Simulation summary

We ran PET-OMat-S (machine-learned potential) on Ru5Ni [P-6m2] (at p = 10 GPa) and found that its lowest ω_opt(Γ) (< 0 if imaginary) is 86.10 cm⁻¹.

We ran SevenNet-l3i5 (machine-learned potential) on Ga4BP4Sb [R3m] (at 3 GPa) and found that its lowest ω_opt(Γ) (< 0 if imaginary) is 40.94 cm⁻¹.

We ran DFT (r2SCAN) on Y2Rh4AlGa3 [Amm2] and found that its lowest ω_opt(Γ) (< 0 if imaginary) is 68.08 cm⁻¹.

When NiAuIn2 [R3m] (lattice parameters set to NiAuAg2 values) is calculated with PET-OMat-S (machine-learned potential), the lowest ω_opt(Γ) (< 0 if imaginary) is 57.88 cm⁻¹.